Simulation summary

compound  symmetry  system  method  remark  result
low-density amorphous InGaZnO₄ (5.53 g/cm³)  -  O atom (bonded to 1 In and 3 Zn; 3.86 Å from the defect) at an O vacancy holding two H (charge 0; as two H on metals; the missing O was bonded to 2 In, 1 Ga and 1 Zn; nearest metals Ga at 1.7 Å, Zn at 2.1 Å, In at 2.5 Å, In at 2.8 Å and Ga at 2.9 Å)  HSE06 on r2SCAN geometries  such values missed their lab check; a learned potential made the glass  C_Q(¹⁷O) 2.25 MHz
gas-phase dissociation 4-MeOC6H4NH2⁺ → C7H7O (SMILES COc1cc[c]cc1) + NH2⁺  -  parent molecule: 4-methoxyaniline  ωB97M-V//ωB97X-D3(BJ)  not checked against measurements  energy change on dissociation at 0 K 8.64 eV
gas-phase dissociative ionization e⁻ + SiMeBr → SiBr⁺ + CH3 + 2 e⁻  -  -  PBE0-D3(BJ)//ωB97X-D3(BJ)  not checked against measurements  thermodynamic threshold energy at 0 K 10.40 eV
reaction in water with HCl and Si(OH)₃(N(SiH₃)₂) as reactants and SiCl(OH)₃ and SiH₃(NHSiH₃) as products  -  undissociated solutes at 1 mol L⁻¹ in pure water, no explicit solvent molecules  LC-ωPBE-D3(BJ)/SMD//B3LYP-D4  checked against only a few measurements  Δ_rG(25 °C) -26.2 kJ/mol
sapphire (aluminium oxide)  -  Gd dopant on an Al site, direction-averaged, at a neutral defect density of 1e20 cm^-3  r2SCAN + T-matrix and Boltzmann transport  this method missed its lab check; may not be converged in the phonon mesh  lattice contribution to thermal conductivity at 300 K including boundary scattering with L_b = 20 nm 10.5 W/m-K; lattice contribution to thermal conductivity at 300 K including boundary scattering with L_b = 100 nm 15.5 W/m-K; lattice contribution to thermal conductivity at 300 K including boundary scattering with L_b = 1000 nm 21.0 W/m-K
TiBr₂/γ-TiAl(110) (Al-terminated)  -  -  rev-vdW-DF2  this method missed its lab check  E_form (ref. Ti(s), HBr(g), H₂(g)) -3.88 eV
near-interface carbon interstitial in SiO₂/4H-SiC(1-100)  -  5.7 Å from interface 1 in the amorphous SiO₂ layer, with 1 O and 1 Si nearest neighbors at charge +2 versus 1 O and 2 Si at charge -2  HISS  one site in one model; shallow levels aren't counted; includes a wider rearrangement of the stack  thermodynamically stable charge state with E_F at the 4H-SiC valence band maximum 2 e; equilibrium charge state at E_F = E_C in 4H-SiC 0.00 e
amorphous gallium zinc oxide with an atomic Ga:Zn ratio of 5:1  -  Ga atom (neighbours O at 1.80, 1.82, 1.84 and 1.88 Å; nearest metal Ga at 3.01 Å; 4.89 Å from the defect) at an O vacancy (charge +1; the missing O was bonded to 3 Ga; nearest metals Ga at 1.8 Å, Ga at 2.1 Å, Ga at 2.6 Å, Ga at 3.1 Å and Ga at 3.1 Å)  DFT (r2SCAN)  a learned potential made the glass; this form is never the stable one in HSE06  N_s↑ − N_s↓ in the atom's PAW sphere 0.001 electrons; p-electron spin moment of the atom within its PAW sphere 0.001 electrons; d contribution to the atomic spin moment inside the PAW sphere 0.001 electrons
Si₀.₅Ge₀.₅(100)-2×1 capped with one H per dimer atom  -  etch step H2O2(g) → H2O (near the surface, with no covalent bond to it) + O (on the site's own Si and its neighbour Ge), with the surface's Si-Ge (the named bond) parted (the first reaction of H2O2 near the Si-Ge dimer bond of (*Ge)(*GeH)(*Si)SiH), reactant-state bonds at one Si centre: r(Si–H) = 1.49 Å, r(Si–Si) = 2.36 Å, r(Si–Ge) = 2.40/2.45 Å, cell area = 1.22 nm²  HSE06-D3(BJ)//r2SCAN+rVV10 with a ωB97M-V cluster correction  r2SCAN+rVV10 missed its lab check on barriers; another bond may react more easily; one random arrangement of the alloy  E_a from the adsorbed state 1.32 eV; transition-state energy relative to the separated reactants 1.08 eV; reverse activation energy 5.91 eV; overall activation energy, taken as the largest climb from any state to a later one 1.32 eV
gas-phase dissociative ionization e⁻ + TiCl3(SMe) → TiCl2(SMe)⁺ (rearranged) + Cl + 2 e⁻  -  -  r2SCAN-D4//ωB97X-D3(BJ)  not checked against measurements  thermodynamic threshold energy at 0 K 12.18 eV
amorphous SiO2 with 4.1 OH per nm²  -  reaction O-H* + SiH(NMe2)3 → O-SiH(NMe2)2* + HNMe2 (SiH(NMe2)3 = tris(dimethylamino)silane), 1.45 nm² cell, gas at 10 Pa  transition-state theory on ωB97M-V//r2SCAN+rVV10  r2SCAN+rVV10 missed its lab check on sticking probabilities; one patch of a glass that a learned potential made; the slab has a lower form  E_a(from adsorbed state, 250 °C) in the Arrhenius rate law 0.63 eV; log10 of the rate constant from the adsorbed state in s⁻¹ at 250 °C 6.3; common logarithm of the rate coefficient for the reverse process (per second) at 250 °C 3.2; log10 of the reaction probability per impingement at T = 250 °C -2.6
pristine Mo(110)  -  ordered monolayer of the phosphonic acid C6H7O3P (R-PO(OH)2 → RPO3H* + ½ H2, R = phenyl), 3.58 molecules/nm², 1 per cell  BEEF-vdW on rev-vdW-DF2 geometries  not checked against measurements  SAM formation energy per molecule vs the unfunctionalized surface and gas-phase precursor (negative if exothermic) -2.49 eV; substrate workfunction (WF) before SAM deposition 4.79 eV
wurtzite gallium(III) nitride  P6₃mc  Rh dopant on a Ga site, defect charge +2, conc. 1E20 cm-3, w/o free-carrier scattering, directional avg.  HSE06 (partly with r2SCAN force constants) + T-matrix and Boltzmann transport  the same calculation in r2SCAN missed its lab check on dopants that give free carriers; the defect's scattering is probably a little low; from a small supercell, whose images affect the defect strongly  lattice thermal conductivity κ_L at 300 K including only the force-constant perturbation of the defect 159 W/m-K
one Cu adatom on H-terminated Ru(0001) with H in every fcc hollow  -  -  transition-state theory on r2SCAN+rVV10  this method missed its lab check on barriers  surface-diffusion hop rate per path, lowest-barrier direction, 25 °C 1.1e+07 s⁻¹; surface-diffusion hop rate per path, lowest-barrier direction, 100 °C 1.3e+08 s⁻¹; surface-diffusion hop rate per path, lowest-barrier direction, 250 °C 2.3e+09 s⁻¹; surface-diffusion hop rate per path, lowest-barrier direction, 400 °C 1.1e+10 s⁻¹
surface reaction C₂H₆(a) → C₂H₅(a) + H(a) on the N termination of ε-TaN(10-11)  -  -  harmonic transition-state theory on optB88-vdW//rev-vdW-DF2  the same calculation in rev-vdW-DF2 missed its lab check on barriers  200 °C forward rate constant, log10(k/s⁻¹) 9.9; 300 °C forward rate constant, log10(k/s⁻¹) 10.4; 400 °C forward rate constant, log10(k/s⁻¹) 10.7; log10(k_rev/s⁻¹) at 300 °C, per site at unit coverages 2.6; log10 of the fraction of gas-phase collisions with the surface that lead to reaction at 300 °C -0.2
e + GeF(NH₂)₃ → NH₂ + GeF(NH₂)₂+ + 2e (dissociative ionization, gas phase)  -  -  r2SCAN-D4//ωB97X-D3(BJ)  not checked against measurements  thermodynamic threshold energy at 0 K 10.72 eV